crystal  symmetry  case  experimental value  functional  remark  result
B<sub>2</sub>PSb  No. 160  +4.5% (0001) biaxial strain, out-of-plane dimension fixed  -  PBEsol+D3(BJ)  -  calculated bandgap 0.59 eV
sphalerite (ZnS)  -  -  longitudinal speed of sound 5.51 km/s (β), transverse speed of sound 2.56 km/s (sphalerite), Debye temperature 315 K (cubic, 300 K)  PET-MAD-S 1.6 (machine-learned potential)  -  longitudinal sound speed in the polycrystalline material 5.407 km/s; speed of sound (shear waves, polycrystal) 2.884 km/s; Debye temperature Θ<sub>D</sub> from the average sound velocity 355.9 K
ordered AlP<sub>0.25</sub>As<sub>0.5</sub>Sb<sub>0.25</sub>  No. 111  -  -  r2SCAN  -  length of lattice vector a 5.753 Å; lattice constant c 5.748 Å; density 3.583 g/cc; average nearest-neighbor distance 2.455 Å; minimum first-shell distance around Al 2.417 Å; first-shell Al bond distance (max.) 2.597 Å
Ba<sub>3</sub>NiO<sub>4</sub>  No. 167  -  -  LDA+U  -  highest spin magnetic moment among all atomic sites 1.438 Bohr magnetons
Sc3AlN4  Pmmn  -  -  r2SCAN  -  cell volume per atom 10.6 Å3/atom
Ti<sub>4</sub>CoIrAl<sub>4</sub>  No. 2  -  -  SevenNet-l3i5 (machine-learned potential)  -  Hill shear modulus 39.47 GPa; VRH-averaged elastic modulus E 108.3 GPa; frequency of the highest optical mode at Γ in the computed cell 402.6 cm-1; Ti<sub>2</sub>CoAl<sub>2</sub>–Ti<sub>2</sub>IrAl<sub>2</sub> mixing energy (C2/m endmembers as reference) 6.317 meV/atom; Voigt-Reuss-Hill Poisson ratio ν<sub>VRH</sub> 0.372; longitudinal sound speed in the polycrystalline material 5.619 km/s
ZrNb2Pt  P42/mmc  -  -  r2SCAN  -  density 10.80 g/cc; average nearest-neighbor distance 2.690 Å; length of lattice vector a 5.243 Å; lattice constant c 5.281 Å; mean Zr-site bond distance (CN = 14) 3.056 Å
Al<sub>4</sub>As<sub>3</sub>Bi  No. 215  -  -  LAK  -  cell volume per atom 25.9 Å3/atom
TaPd<sub>2</sub>Ni  No. 123  under biaxial strain of -3.6% in the (001) plane  -  r²SCAN+rVV10  -  calculated bandgap 0.00 eV
K<sub>2</sub>FeGeTe<sub>4</sub>  No. 121  -  -  r²SCAN+rVV10  -  ΔE<sub>f</sub> -0.57 eV per atom
TaNb<sub>2</sub>Mn  No. 71  -  -  r2SCAN  without LO-TO splitting  highest optical phonon frequency at Γ 276 cm-1
In2GaAlSb3As  P1  -1% biaxial strain in the (001) plane  -  PET-MAD-S 1.6 (machine-learned potential)  -  cell volume per atom 29.9 Å3/atom
thortveitite-type Co<sub>2</sub>As<sub>2</sub>O<sub>7</sub>  -  -  -  HISS  -  highest spin magnetic moment among all atomic sites 2.742 Bohr magnetons
InCdBiBr6  P312  -  -  HSE06  -  calculated bandgap 3.34 eV
orthorhombic CrB  -  +2.4% shear, axes [100] and [010]  -  SevenNet-l3i5 (machine-learned potential)  -  lowest Γ-point phonon frequency excluding acoustic modes (imaginary reported as negative) 194.7 cm-1
ordered Rb<sub>1.5</sub>K<sub>0.5</sub>S  No. 115  -  -  DD-PBE0  -  calculated bandgap 4.21 eV